r²SCAN run on Ni2CuSi2 (R-3m) finished: atomic volume = 11 A^3/atom
r2SCAN+rVV10 run on CBi (#4) finished: density = 8.48 g/cc, signed distance to the hull of all other phases (positive above) = 28 meV/atom, cohesive energy (E_coh) = 5.10 eV/atom, electronic DOS g(EF) = 0.10 per eV per atom
r²SCAN run on Fe9Si (0001) (#166) finished: surface energy σ = 2.4 J/m^2
r²SCAN run on RuCrBaH7 (#131) finished: largest atomic magnetic moment = 2.43 μB, saturation magnetic polarisation Js = 0.31 T, energy gain of the FM state over the most stable alternative spin configuration = 5 meV per magnetic atom